Compound, Symmetry, Case, Theory, Result, experiment
ordered In0.5Al0.5N, P-3m1, -, HISS, calculated smallest valence-to-conduction band gap at the same k-point 3.294 eV; mh* (harmonic average over directions) 0.910 m0, "In0.5Al0.5N (alloy, wurtzite, P63mc): optical gap = 2.56 eV (film, sputtered on sapphire, degenerate n-type 10^20-10^21 cm-3, Burstein-Moss shifted)"
ordered Rb0.5K0.5CO, Cmcm, "ε_[010] = +3%, uniaxial", DFT-HSE06, calculated smallest valence-to-conduction band gap at the same k-point 3.320 eV; total energy per atom referenced to zero strain 2.995 meV/atom; uniaxial tensile stress (negative in compression) 1.875 GPa, -